{"compound": "Cu self-diffusion along the Σ5 (310)[001] symmetric tilt grain boundary in fcc Cu", "method": "GGA-PBEsol", "remark": "the same calculation in r2SCAN missed its lab check", "copper vacancy migration barrier in the [001] direction [eV]": 0.49, "copper vacancy migration barrier in the [1-30] direction [eV]": 0.58, "Cu self-interstitial Em ∥ [001] [eV]": 0.31, "Cu self-interstitial Em ∥ [1-30] [eV]": 0.73}